{"compound": "Fe2CoNi", "space_group": "I-4m2", "system": "+2.4% uniaxial strain along [110]", "method": "DFT (PBEsol)", "average strain perpendicular to the loading direction [%]": -0.738}
{"compound": "La2Au2GeIn", "space_group": "P3m1", "system": "+1% uniaxial strain along [1-100]", "method": "DFT (r2SCAN)", "average strain perpendicular to the loading direction [%]": -0.430}
{"compound": "wurtzite SiGe", "space_group": "P63mc", "system": "-1.5% uniaxial strain along [11-20]", "method": "DFT (PBE)", "average strain perpendicular to the loading direction [%]": 0.253}
{"compound": "Hf3Zr3Al6C10", "space_group": "P-3m1, No. 164", "system": "-2% uniaxial deformation along [0001]", "method": "DFT (PBEsol)", "average strain perpendicular to the loading direction [%]": 0.380}
{"compound": "Mn2SSe", "space_group": "P-6m2", "system": "+2% uniaxial strain along [1-100]", "method": "DFT (PBEsol)", "average strain perpendicular to the loading direction [%]": -0.199}
{"compound": "PtHg2", "space_group": "P4/mmm, No. 123", "system": "+1.5% uniaxial deformation along [110]", "method": "DFT (r2SCAN)", "average strain perpendicular to the loading direction [%]": -0.628}
{"compound": "Zr2N", "space_group": "P42/mnm", "system": "+3.6% uniaxial strain along [001]", "method": "DFT (r2SCAN)", "average strain perpendicular to the loading direction [%]": -0.809}
{"compound": "Ta2TiC3", "space_group": "P-3m1, No. 164", "system": "-3% uniaxial deformation along [0001]", "method": "DFT (PBEsol)", "average strain perpendicular to the loading direction [%]": 0.778}
{"compound": "LaLuAl2O6", "space_group": "I-42m, No. 121", "system": "+1% uniaxial deformation along [110]", "method": "DFT (PBE)", "average strain perpendicular to the loading direction [%]": -0.257}
{"compound": "AlBNP", "space_group": "P-6m2, No. 187", "system": "-4.5% uniaxial deformation along [11-20]", "method": "PBE+D3(BJ)", "average strain perpendicular to the loading direction [%]": 0.690}
{"compound": "LuVS4", "space_group": "I41/amd", "system": "-1% uniaxial strain along [110]", "method": "DFT (r2SCAN)", "average strain perpendicular to the loading direction [%]": 0.401}
{"compound": "La3FeAl2O9", "space_group": "P4/mmm, No. 123", "system": "+1.5% uniaxial deformation along [001]", "method": "DFT (PBE)", "average strain perpendicular to the loading direction [%]": -0.383}
{"compound": "α-titanium", "system": "+0.5% uniaxial deformation along [1-100]", "method": "DFT (PBE)", "average strain perpendicular to the loading direction [%]": -0.160}
{"compound": "Hg2Zn2SeSTe2", "space_group": "P3m1, No. 156", "system": "+1.5% uniaxial deformation along [0001]", "method": "DFT (PBEsol)", "average strain perpendicular to the loading direction [%]": -0.420}
{"compound": "CoFe", "space_group": "P-6m2, No. 187", "system": "+1% uniaxial deformation along [0001]", "method": "DFT (PBE)", "remark": "doubtful", "average strain perpendicular to the loading direction [%]": -0.219}
{"compound": "Y2CoGa8", "space_group": "P4/mmm, No. 123", "system": "-1% uniaxial deformation along [001]", "method": "DFT (PBE)", "average strain perpendicular to the loading direction [%]": 0.258}